Computed values

According to DD-r2SCANH, Lu substituting for La (site 3 of 3) in La<sub>4</sub>Cu<sub>4</sub>O<sub>4</sub>SSe<sub>3</sub> (No. 99) (1/8 substitution) has a computed widest gap near the Fermi level of 2.961 eV and a computed gap between filled and empty levels of 2.961 eV. According to DFT (r2SCAN), Ti<sub>4</sub>SiC<sub>2</sub> (No. 63) has a volume of 12.7 Å³ per atom.